DFT results

When the (001) surface of Zr2TiN2 (space group C2/m) (11.3 Å film) is calculated with HSE06, the density of states within about 0.2 eV of the Fermi energy is 0.407 states/eV per atom.
When the orthorhombic hafnium zirconium nitride HfZr₂N (100) surface (space group Cmc2₁) (8.0 Å slab) is calculated with HSE06, the density of states within about 0.2 eV of the Fermi energy is 0.522 states/eV per atom.
We ran HSE06 on orthorhombic intermetallic Pt₅In (space group Cmmm) and found that its density of states within about 0.2 eV of the Fermi energy is 0.699 states/eV per atom.
When hexagonal Ti₄SiC₂S (space group P-6m2) is calculated with PBEsol, the density of states within about 0.2 eV of the Fermi energy is 0.341 states/eV per atom, the modulus of rigidity (Hill average) is 138.4 GPa, the Hill Young's modulus EH is 332.2 GPa, the C11 is 340.8 GPa, the C12 is 91.49 GPa and the C13 is 109.7 GPa.
We ran TM on the (010) surface of Ir2Si (space group Pnma) (4.0 Å film) and found that its density of states within about 0.2 eV of the Fermi energy is 1.027 states/eV per atom.
When monoclinic hafnium titanium nitride Hf₂TiN₂ (space group C2/m) is calculated with PBEsol, the density of states within about 0.2 eV of the Fermi energy is 0.439 states/eV per atom, the modulus of rigidity (Hill average) is 127.1 GPa, the Hill Young's modulus EH is 319.2 GPa, the VRH Poisson's ratio is 0.256, the speed of sound (longitudinal, polycrystalline) is 5.877 km/s and the transverse sound velocity vt of the polycrystalline aggregate is 3.366 km/s.
We ran PBEsol on the cubic intermetallic TaNi₂Al (110) surface (space group Fm-3m) (6.3 Å slab) and found that its density of states within about 0.2 eV of the Fermi energy is 0.926 states/eV per atom.
We ran r2SCAN on the orthorhombic intermetallic MnPt₃Cu (110) surface (space group Cmcm) (7.6 Å slab) (remark: not the ground state) and found that its density of states within about 0.2 eV of the Fermi energy is 0.627 states/eV per atom, its near-EF spin polarization is 9.88 % and its maximum local spin moment is 4.331 μB.